Calculated properties

Task: estimate the PBEsol result for La4RhAg3 (Pmm2) (remark: doubtful: the k-mesh, or the interpolation on it, may be too coarse).
Answer: a-axis length 3.965 Å, unit-cell edge length b 4.817 Å and cell length c 10.99 Å

Q: What does PBEsol give for the (10-10) facet of Rb2MnHgCl6 (R-3) (d_slab = 8.4 Å) (remark: not the ground state)?
A: The surface energy σ is 0.1 J m-2.

Task: estimate the r2SCAN+D4 result for the (010) facet of In5N2P3 (Cm) (d_slab = 7.8 Å).
Answer: CBM depth below vacuum 4.3 eV

Task: estimate the PBEsol result for the (11-20) facet of Si4C (R-3m) (d_slab = 7.0 Å).
Answer: WF 4.6 eV

Q: What does B3LYP give for AlInGa6Te4Se4 (P1) (remark: doubtful: it includes the strain energy of another functional's geometry)?
A: The excess enthalpy over a mechanical mixture of Cm InGa3Te2Se2 and Cm AlGa3Te2Se2 is -0.379 meV atom⁻¹.

Q: What does r2SCAN+rVV10 give for the (001) facet of Fe2GeO5 (Cmcm) (d_slab = 14.2 Å) (remark: doubtful: it includes the strain energy of another functional's geometry)?
A: The surface energy σ is 1.3 J m-2.

Task: estimate the LDA result for Cl substituting for Te (site 4 of 4) in Hg3Zn5S4Te4 (Pm) (1 in 8).
Answer: calculated E_gap (HOMO-LUMO) 0.000 eV

Q: What does PBEsol give for Pb2CdSnTe4 (P4mm)?
A: The formation enthalpy is -0.3 eV atom⁻¹.

Task: estimate the HSE06 result for the (110) facet of Nb3IrPt2 (P4/mmm) (d_slab = 6.0 Å).
Answer: DOS near EF (about ±0.2 eV) 0.835 states/eV per atom

Q: What does r2SCAN give for Y2Pt4Al3Ge (P-4m2)?
A: The DOS near EF (about ±0.4 eV) is 0.414 states/eV per atom.

Q: What does PET-MAD-S 1.6+D3(BJ) (machine-learned potential) give for La2H4BrCl (P2/m)?
A: The bulk elastic modulus is 32 GPa.

Task: estimate the r2SCAN+SOC result for Zn(Cu) in Pt3Cu2 (P-3m1) (1 of 14 replaced) (remark: doubtful: it includes the strain energy of another functional's geometry).
Answer: ΔE_sub -0.9 eV

Task: estimate the LDA result for the (010) facet of K2AuAgO4 (Amm2) (d_slab = 6.4 Å).
Answer: CBM depth below vacuum 4.0 eV

Q: What does DD-r2SCANH give for Ge2STe (Pmc21)?
A: The calculated largest energy gap near the Fermi level is 1.083 eV and the calculated E_gap (HOMO-LUMO) is 1.083 eV.

Q: What does PBEsol give for O(i)^{×} in Ag4Cu3 (I4mm) (supercell of 35 atoms)?
A: The DOS near EF (about ±0.4 eV) is 0.261 states/eV per atom.

Task: estimate the PBEsol result for a (10-11) film of CoPt4 (about 7 Å thick ({733} on the underlying cubic axes), with Ir for the outermost Pt).
Answer: WF 5.6 eV

Q: What does r2SCAN+rVV10 give for BiTeS2O (P4/nmm)?
A: The mean atomic volume is 21 A^3/atom.

Task: estimate the HSEsol result for In3GaS4Te2 (Cm).
Answer: DOS near EF (about ±0.4 eV) 0.025 states/eV per atom

Q: What does r2SCAN give for the (10-10) facet of Sc3RuAl3Sn2 (P-62m) (d_slab = 18.0 Å)?
A: The DOS near EF (about ±0.2 eV) is 0.355 states/eV per atom.

Q: What does LDA give for V(Zn)^{×} (8-fold site) in Ca2Zn3Ga4Al (P-4m2) (supercell of 30 atoms)?
A: The DOS near EF (about ±0.4 eV) is 0.338 states/eV per atom.

Q: What does LDA give for the (11-20) facet of SrMg2P2 (P-3m1) (d_slab = 12.8 Å)?
A: The ionisation energy is 4.5 eV.

Q: What does PBEsol give for Fe(Cr) (site 3 of 3) in Cr5MnRh6 (Cmmm) (1 of 15 replaced) (remark: not the ground state; doubtful)?
A: The ΔE_sub is -0.1 eV.

Q: What does HISS+SOC give for a (100) film of Pb2SnS3 (about 8 Å thick ({110} on the underlying cubic axes), with Cd for the outermost Pb)?
A: The CBM depth below vacuum is 3.9 eV.

Task: estimate the HSE06 result for Sc(Y)^{×} in Y2Sc3InN6 (P2/m) (24-atom supercell, referenced to the pure elements) (remark: doubtful: it includes the strain energy of another functional's geometry).
Answer: defect formation enthalpy ΔHf -0.5 eV